Computed values

ZnP4 [P2_1/c] by DFT (r2SCAN) => calculated smallest direct gap 0.466 eV
AlY3O6 [Cm] by DFT (PBEsol) => volume 13.9 Å³ per atom
MgPbS2 [I4/mcm] by DFT (r2SCAN) => density 5.592 g/cm³, mean distance to the nearest neighbour 2.648 Å, lattice constant a 7.256 Å, lattice constant c 6.670 Å, mean distance from the Mg site to its 4 nearest neighbours 2.482 Å
HgCdPBr [Pmm2] by vdW-DF-cx => calculated smallest direct gap 1.048 eV
WTa [R-3m] by DFT (PBE) => density of states within about 0.2 eV of the Fermi level 1.126 states/eV per atom, mean Fermi velocity 4.773 10⁵ m/s, energy relative to the Amm2 structure 456.8 meV/atom
NaCaAsO4 [Pnma], +4.5% biaxial strain in the (001) plane, other dimensions held by B3LYP => calculated band gap 5.43 eV
NaKHI [P4mm] by SevenNet-l3i5+D3(BJ) (machine-learned potential) => shear modulus (Hill average) 5.24 GPa, Young's modulus (Hill average) 13.90 GPa, elastic constant C11 32.54 GPa, elastic constant C12 8.58 GPa, elastic constant C13 5.10 GPa, elastic constant C33 21.08 GPa
PbGeSiN4 [Pm] by PET-OMAD-S+D3(BJ) (machine-learned potential) => shear modulus (Hill average) 58.10 GPa, Young's modulus (Hill average) 153.9 GPa, Poisson's ratio (Hill average) 0.324, longitudinal speed of sound in a polycrystal 5.708 km/s, transverse speed of sound in a polycrystal 2.912 km/s, elastic Debye temperature 417.4 K